According to r2SCAN+rVV10, WZ Zn0.67Mg0.33O(0001) between Mo-terminated MoN(0001) plates with no voltage across them (8 cation planes thick, ordered alloy with zigzag chains of the rarer cation, NiAs-type MoN strained to fit the film, single domain, planes counted from the interface that the polarization points away from) (remark: not checked against measurements; an interface reacted) has an out-of-plane polar cation–anion displacement δz in cation plane 7 of 0.54 Å and an out-of-plane polar cation–anion displacement δz in cation plane 8 of 0.48 Å. At the HSE06 on r2SCAN geometries level, an O atom (bonded to 1 Ga and 3 Zn at 1.85 to 2.08 Å) in amorphous ternary oxide containing gallium and zinc in a mole ratio of 1 to 2 (defect-free, quenched sample 6) (remark: such values missed their lab check; a learned potential made the glass) shows a C_Q(¹⁷O) of -2.35 MHz. According to harmonic transition-state theory on optB88-vdW//rev-vdW-DF2, the reaction CH3CHNCH3* → CH3CNCH3* + H* on Co/Si-terminated CoSi2(110) (remark: the same calculation in rev-vdW-DF2 missed its lab check on barriers) has a 200 °C forward rate constant, log10(k/s⁻¹) of 10.2, a 300 °C forward rate constant, log10(k/s⁻¹) of 10.7, a 400 °C forward rate constant, log10(k/s⁻¹) of 11.0, a 300 °C reverse rate constant per site at unit coverages, log10(k/s⁻¹) of 8.9 and a base-10 logarithm of the reactive sticking coefficient at 300 °C of 0.0. According to harmonic transition-state theory on r2SCAN+rVV10//rev-vdW-DF2, CH3CHCH2(ads) → CH2CHCH2(ads) + H(ads) on Si-terminated PtSi(011), axes b < a < c, at an Pt precoverage of 12.7 nm⁻² (1.58 nm² cell) (remark: the same calculation in rev-vdW-DF2 missed its lab check on clean surfaces' barriers; the surface itself rearranges; the layer rearranges into a lower form than its reference; the layer has a lower arrangement that the search missed; counts from the reactant's rearranged layer; the layer is metastable) has a 200 °C forward rate constant, log10(k/s⁻¹) of 6.5, a 300 °C forward rate constant, log10(k/s⁻¹) of 7.6 and a 400 °C forward rate constant, log10(k/s⁻¹) of 8.3.